Simulation summary

m-HfO₂ (001) slab in vacuum (P21/c, 6 cation layers), 26 Å² surface cell with 2 O chemisorbed on each side of the slab in a peroxide configuration by r²SCAN+rVV10 (remark: not checked against measurements) => surface stress along the 5.09 Å cell edge (tensile positive) -0.96 N/m, diagonal component of the surface stress tensor perpendicular to the 5.09 Å lattice vector (tension taken as positive) 2.71 N/m, shear surface stress along the 5.09 Å cell edge (absolute value) 2.55 N/m